formula  symmetry  case  functional  result
Ag3BiS3  P-1  -  r²SCAN+D4  formation energy per atom -0.24 eV per atom
Ge3O3(BO3)2  R32  treated as non-magnetic  PBE  density 2.87 g cm⁻³; cohesive energy of the solid 5.56 eV per atom
Sm2MnFeO6  P21/c  -  r²SCAN  density 7.25 g cm⁻³; energy relative to the most stable decomposition products 14 meV atom⁻¹
CoAsS3  Pnma  -  r²SCAN+rVV10  mean atomic volume 17.3 Å³/atom